First-principles data

CaSnN2 (R-3m) by PET-MAD-S 1.6 (machine-learned potential) -> volume 19.2 Å³ per atom
AgAl3 (P4/mmm) by PBE (remark: doubtful) -> avg. Fermi velocity vF 9.141 10⁵ m/s